Computed values

According to DFT-r2SCAN, Sb substituting for Sn in CrRh6Sn (P4/mmm) (1 in 4) has a density of states within about 0.4 eV of the Fermi level of 0.851 states/eV per atom, a spin polarisation near the Fermi level of 21.96 %, a net spin moment of the cell of 4.501 μB and a largest spin moment on one atom of 2.363 μB.
According to DFT-PBEsol, tetragonal Ti₄Cu₃Al (No. 99) has a density of states within about 0.4 eV of the Fermi level of 0.581 states/eV per atom.
At the OFR2 level, ZrSi2 (C2/c) shows a density of states within about 0.4 eV of the Fermi level of 0.273 states/eV per atom.
At the DFT-HSE06 level, tetragonal IrNi₆Ag (No. 123) shows a density of states within about 0.4 eV of the Fermi level of 0.356 states/eV per atom, a spin polarisation near the Fermi level of -43.70 % and a largest spin moment on one atom of 1.026 μB.
At the rev-vdW-DF2 level, a neutral S monovacancy (site 4 of 4) in hexagonal TaMo₂SnS₈ (No. 187) (36-atom cell) shows a density of states within about 0.4 eV of the Fermi level of 0.184 states/eV per atom.
At the rev-vdW-DF2 level, Ru-site Zn in hexagonal ruthenium monoboride (No. 187) (12.5% Zn) shows a density of states within about 0.4 eV of the Fermi level of 0.253 states/eV per atom.
According to DFT (LDA), Mo substituting for V in VZn7 (Fm-3m) (1 in 4) (remark: doubtful) has a density of states within about 0.4 eV of the Fermi level of 0.395 states/eV per atom.
According to DFT (LDA), tetragonal Hf₂PdAg₃ (No. 99) has a density of states within about 0.4 eV of the Fermi level of 0.426 states/eV per atom.